Formula  System  Functional  Remark  Initial-state O 1s core-level shift (CLS) from the mean O binding energy in the defect-free film [eV]  Change in the atom's initial-state O 1s binding energy on introducing the defect [eV]
non-crystalline InGaZnO₄  O atom (bonded to 2 In and 2 Zn; 2.97 Å from the defect) at an O vacancy holding one H (charge -1; as H on metal; the missing O was bonded to 1 In, 1 Ga and 1 Zn; nearest metals In at 1.8 Å, Zn at 1.9 Å, Ga at 2.1 Å, In at 2.7 Å and In at 3.5 Å)  DFT-r2SCAN  not checked against measurements; a learned potential made the glass; it may ionize in a larger cell; metals trap two of the electrons, and in HSE06 such forms are almost never as stable as charge +1; without the cell's charged background, about 0.2 eV higher per unit of positive charge; with the core hole its sign may differ  -0.60  -0.14